First-principles data

| compound | symmetry | case | method | remark | result |
|---|---|---|---|---|---|
| InTeI | P21/c | on the lattice of AuTeI | r2SCAN+D3(BJ) | - | directional harmonic mean hole mass ⟨1/m_h*⟩⁻¹ 0.532 m_0 |
| tetragonal Co1 Mn1 Ti2 | P4/mmm | - | PBE | - | V/N 13.1 Å^3/atom |
| orthorhombic ordered NiGe0.5Si0.5 | Pmc21 | - | SevenNet-l3i5 (machine-learned potential) | without LO-TO splitting | highest Γ-point phonon frequency 347 cm-1 |
| K2Te | Fm-3m | +6.75% shear strain between [001] and [110] | GW (G₀W₀@PBE) | - | calculated minimum direct band gap 3.942 eV |
| tetragonal Al1 Ca1 La1 O4 | I4mm | - | PBEsol | - | static k value 23.0 |
| Mo2GaC MAX phase | P63/mmc | -2.4% biaxial strain in the (0001) plane | LDA | - | electronic density of states near the Fermi level (within about 0.2 eV) 0.561 states/eV per atom |
| cubic ordered Si0.125Ge0.875 | P-43m | - | LDA | - | V/N 21.5 Å^3/atom |
| Bi2 Mn1 Te4 | - | two-dimensional (2D) nanosheet | HSE06 | - | valence band maximum below the vacuum level 5.27 eV |
| Tl2ZnVF7 | Ima2 | - | PBE+U | - | formation energy per atom -2.65 eV/atom |
| monoclinic ordered Sn0.2Si0.8C | Cm | - | GFN1-xTB (tight binding) | doubtful | directional harmonic mean hole mass ⟨1/m_h*⟩⁻¹ 0.921 m_0 |
| hexagonal Hf1 N1 | P63/mmc | - | r²SCAN | - | electronic density of states near the Fermi level (within about 0.2 eV) 0.247 states/eV per atom |
| rhombohedral ordered Ti0.5Zr0.5Se2 | R-3m | at 10 GPa | PBEsol | - | electronic density of states near the Fermi level (within about 0.4 eV) 0.500 states/eV per atom |